Simulation summary

According to GGA-PBEsol, Ba5Se4Te [I4/m, No. 87] has an atomic volume of 36.8 Å3/atom.

According to GGA-PBEsol, AgMnTiSe4 [Imma, No. 74] has a net magnetic moment μ of 0.00 μB per atom.

At the PET-OMat-S (machine-learned potential) level, Sr2Rh2Co [Immm] shows a softest optical mode frequency at q = 0 (negative if unstable) of 81.53 cm^-1.

According to DFT-LDA, m-hafnium dioxide (-2.25% biaxial (001) strain at constant perpendicular cell length) has a theoretical bandgap of 3.90 eV. When unstrained HfO2 (monoclinic, P21/c) is measured, the band gap is 5.7 eV.

According to HSE06 hybrid DFT, Eu4Sb2O [I4/mmm, No. 139] has a maximum atom-resolved spin moment of 6.731 μ_B.

At the MACE-MPA-0 (machine-learned potential) level, IrCo2AgAl4 [C2, No. 5] shows a B0 of 162 GPa.

According to HSEsol, PbAl2O4 (lead aluminate) [P21/m, No. 11] (cell parameters taken from CaAl2O4) has a theoretical bandgap of 3.97 eV.

At the PET-OMat-S+D3(BJ) (machine-learned potential) level, HfSn2SSe5 [P3m1] (+1.5% uniaxial strain along [1-100]) shows an atomic volume of 25.1 Å3/atom.